Computed values

- KNaLa2Br8 in P2/m: r²SCAN+rVV10 formation energy per atom -2.08 eV atom⁻¹
- CSeY2 in P63/mmc, no. 194: DFT (r2SCAN) formation energy per atom -1.40 eV atom⁻¹
- Th2Tl in I4/mcm, no. 140: DFT (r2SCAN) formation energy per atom -0.17 eV atom⁻¹
- C17H17NO2S in P21: r²SCAN+rVV10 formation energy per atom -0.14 eV atom⁻¹
- Al4SrZn2 in Cmmm, no. 65: DFT (r2SCAN) formation energy per atom -0.20 eV atom⁻¹
- Co2Ir2Ru in P-3m1, no. 164: DFT (r2SCAN) formation energy per atom 0.04 eV atom⁻¹
- C3ScTa2 in Immm, no. 71: DFT (r2SCAN) formation energy per atom -0.83 eV atom⁻¹
- Nb2Rh9Zn in P4/mmm, no. 123: DFT (r2SCAN) formation energy per atom -0.44 eV atom⁻¹
- F6PdRa in R-3m, no. 166: DFT (r2SCAN) formation energy per atom -2.60 eV atom⁻¹
- C7NClF4 in Pca21: r²SCAN+rVV10 formation energy per atom -0.49 eV atom⁻¹
- La2O6PuRb3 in C2/m, no. 12: r²SCAN+U formation energy per atom -2.85 eV atom⁻¹
- Ge3InPt4Sr2 in P-4m2, no. 115: DFT (r2SCAN) formation energy per atom -0.83 eV atom⁻¹